## Co₃FeMg₂ in R-3m, no. 166
r²SCAN results
atomic volume: 13.6 A^3/atom

## MgK₂GeTe₄ in I-42m, no. 121
r²SCAN+rVV10 results
ab-plane hole mass: 0.60 m₀
hole mass parallel to the c-axis: 1.2 m₀

## Ag₂Cu₄Y₃ in C2/m, no. 12
r²SCAN results
atomic volume: 19.4 A^3/atom

## C4H14N16O2 in P-1
r²SCAN+rVV10 results
atomic volume: 8.6 A^3/atom